Calculated properties

a-InGaZnO₄ (cooling rate 270 K/ps), O atom (bonded to 2 In and 1 Ga at 2.01 to 2.23 Å), quenched sample no. 6, free of defects
functional: r2SCAN
remark: such values missed their lab check; a learned potential made the glass
electric quadrupole coupling constant C_Q of the O-17 nucleus: 1.54 MHz
η (EFG): 0.59